Simulation summary

Ti3Ir2NiIn2Al (010) (space group Amm2, No. 38) (19.0 Å thick layer) was studied in r2SCAN+rVV10, where its vacuum work function equals 4.47 eV. Within PBEsol+D3, NaAlSe2 (space group I-42d, No. 122) (remark: doubtful: it includes the strain energy of another functional's geometry) is found to have an E_form of -1.07 eV/atom. ZrVAg (110) (space group P4/nmm, No. 129) (8.6 Å thick layer) was studied in GGA-PBEsol, where its vacuum work function equals 4.09 eV. Within GGA-PBEsol, a substitutional Hf impurity at the vanadium site in B2 VRu (space group Pm-3m, No. 221) (substituted fraction x = 1/16) is found to have a ΔE_sub of -0.47 eV. RuRhPtAl3 (space group Amm2, No. 38) was studied in PET-OMAD-S (machine-learned potential), where its isotropic shear modulus μ (Hill approximation) equals 99.35 GPa, its E_Hill equals 255.2 GPa, its Poisson's ratio (Hill) equals 0.284, its aggregate compressional wave velocity VP equals 5.761 km s⁻¹, its aggregate shear-wave velocity VS equals 3.164 km s⁻¹ and its elastic-constant Debye temperature TD equals 442.3 K. Within HSE06 hybrid DFT, Sr2Au3CuGa4 (space group C222, No. 21) is found to have a mean density of states in a window of roughly ±0.4 eV centred on EF of 0.387 states/eV per atom. Mg4Pt4ZnIn3 (space group P-43m, No. 215) was studied in SevenNet-l3i5 (machine-learned potential), where its isotropic shear modulus μ (Hill approximation) equals 9.72 GPa, its E_Hill equals 28.01 GPa, its ω_max(Γ) of the simulation cell equals 201.2 cm^-1, its alloy formation enthalpy from the F-43m parent compounds MgPtIn and MgPtZn equals 7.697 meV atom⁻¹, its Poisson's ratio (Hill) equals 0.441 and its aggregate compressional wave velocity VP equals 3.297 km s⁻¹. Within GGA-PBEsol, a neutral Co-on-Sc antisite defect in ScHfIrCo (space group F-43m, No. 216) (supercell size: 32 atoms, reference: pure elements) is found to have a defect formation enthalpy ΔHf of 2.16 eV. A substitutional Sr impurity at the Ba site in BaSn2Ge2 (space group I4/mmm, No. 139) (substituted fraction x = 1/5) was studied in r2SCAN+SOC, where its mean density of states in a window of roughly ±0.4 eV centred on EF equals 0.362 states/eV per atom. Within PBEsol+DMFT, NbVFe2 (110) (space group P4/mmm, No. 123) (3.9 Å thick layer) is found to have a max. long-lived d moment (PM state) of 0.549 Bohr magnetons, a maximum short-time (τ = 0) d-shell moment of 1.927 Bohr magnetons and a QP mass enhancement of 1.587. The (110) surface of CdSn4Te5 (space group I4) (13.9 Å film) was studied in HSE12s, where its calculated direct gap Eg,dir equals 0.882 eV. Within GGA-PBEsol, RbFeS2 (space group Immm, No. 71) is found to have a calculated largest Eg near the Fermi energy of 0.488 eV and a calculated energy gap between occupied and unoccupied states of 0.488 eV.